DFT results

Crystal  Space group  Functional  Result
Al1 Co1 Fe14  No. 65  r2SCAN meta-GGA  number of electrons in occupied 3d states per Fe atom 6.8; Fe 3d-band center vs. E<sub>F</sub> (occupied states) -2.43 eV; number of electrons in occupied 3d states per Co atom 7.7; Co 3d-band center vs. E<sub>F</sub> (occupied states) -2.73 eV; number of electrons in occupied 3p states per Al atom 2.8; Al 3p-band center vs. E<sub>F</sub> (occupied states) -3.89 eV
Ca1 Ge2 La1 Rh1  No. 12  r2SCAN meta-GGA  number of electrons in occupied 5d states per La atom 2.0; La 5d-band center vs. E<sub>F</sub> (occupied states) -2.37 eV; number of electrons in occupied 4f states per La atom 0.2; La 4f-band center vs. E<sub>F</sub> (occupied states) -1.42 eV; number of electrons in occupied 4d states per Rh atom 8.5; Rh 4d-band center vs. E<sub>F</sub> (occupied states) -2.26 eV
Y4SnTe3  I4/mmm  r²SCAN+rVV10  number of electrons in occupied 4d states per Y atom 2.1; Y 4d-band center vs. E<sub>F</sub> (occupied states) -3.22 eV; number of electrons in occupied 5s states per Sn atom 1.4; Sn 5s-band center vs. E<sub>F</sub> (occupied states) -7.76 eV; number of electrons in occupied 5p states per Sn atom 3.3; Sn 5p-band center vs. E<sub>F</sub> (occupied states) -2.06 eV
Cu1 Nb1 Rh1 Ta1  No. 47  r2SCAN meta-GGA  number of electrons in occupied 3d states per Cu atom 9.6; Cu 3d-band center vs. E<sub>F</sub> (occupied states) -3.45 eV
BaCdPoO  P63mc  r²SCAN+rVV10  number of electrons in occupied 2p states per O atom 5.3; centroid of the occupied O 2p PDOS (E<sub>VBM</sub> = 0) -2.02 eV
Ac2 Co1 Mn1 O6  No. 225  r²SCAN+U  number of electrons in occupied 3d states per Co atom 7.1; centroid of the occupied Co 3d PDOS (E<sub>VBM</sub> = 0) -2.91 eV; number of electrons in occupied 3d states per Mn atom 4.8; centroid of the occupied Mn 3d PDOS (E<sub>VBM</sub> = 0) -4.32 eV; number of electrons in occupied 6d states per Ac atom 1.0; centroid of the occupied Ac 6d PDOS (E<sub>VBM</sub> = 0) -3.46 eV
Fe1 Sn4  No. 139  r2SCAN meta-GGA  number of electrons in occupied 3d states per Fe atom 6.9; Fe 3d-band center vs. E<sub>F</sub> (occupied states) -2.18 eV; number of electrons in occupied 5s states per Sn atom 1.5; Sn 5s-band center vs. E<sub>F</sub> (occupied states) -7.38 eV; number of electrons in occupied 5p states per Sn atom 2.6; Sn 5p-band center vs. E<sub>F</sub> (occupied states) -3.35 eV
Hf1 Ir1 Pd1 Zr1  No. 216  r2SCAN meta-GGA  number of electrons in occupied 5d states per Hf atom 2.9; Hf 5d-band center vs. E<sub>F</sub> (occupied states) -3.19 eV; number of electrons in occupied 4d states per Zr atom 3.0; Zr 4d-band center vs. E<sub>F</sub> (occupied states) -3.07 eV; number of electrons in occupied 5d states per Ir atom 7.9; Ir 5d-band center vs. E<sub>F</sub> (occupied states) -3.57 eV
RhTa3S6  P6322  r2SCAN meta-GGA  number of electrons in occupied 4d states per Rh atom 8.0; Rh 4d-band center vs. E<sub>F</sub> (occupied states) -3.34 eV; number of electrons in occupied 5d states per Ta atom 4.0; number of electrons in occupied 3p states per S atom 4.4; S 3p-band center vs. E<sub>F</sub> (occupied states) -4.73 eV
In5Ga2Sn4  C2/m  r2SCAN meta-GGA  number of electrons in occupied 4p states per Ga atom 1.9; Ga 4p-band center vs. E<sub>F</sub> (occupied states) -3.94 eV; number of electrons in occupied 5s states per Sn atom 1.5; Sn 5s-band center vs. E<sub>F</sub> (occupied states) -6.65 eV; number of electrons in occupied 5p states per Sn atom 2.3; Sn 5p-band center vs. E<sub>F</sub> (occupied states) -3.18 eV
Br2 Ge1 Li6 O4  No. 216  r2SCAN meta-GGA  number of electrons in occupied 4s states per Ge atom 0.5; centroid of the occupied Ge 4s PDOS (E<sub>VBM</sub> = 0) -5.92 eV; number of electrons in occupied 4p states per Ge atom 1.0; centroid of the occupied Ge 4p PDOS (E<sub>VBM</sub> = 0) -3.16 eV; number of electrons in occupied 2p states per O atom 5.3; centroid of the occupied O 2p PDOS (E<sub>VBM</sub> = 0) -1.42 eV
Cl4 In2 Mn1  No. 55  r²SCAN+U+rVV10  number of electrons in occupied 3d states per Mn atom 5.2; centroid of the occupied Mn 3d PDOS (E<sub>VBM</sub> = 0) -3.72 eV; number of electrons in occupied 5s states per In atom 1.8; centroid of the occupied In 5s PDOS (E<sub>VBM</sub> = 0) -2.65 eV; number of electrons in occupied 5p states per In atom 0.9; number of electrons in occupied 3p states per Cl atom 5.5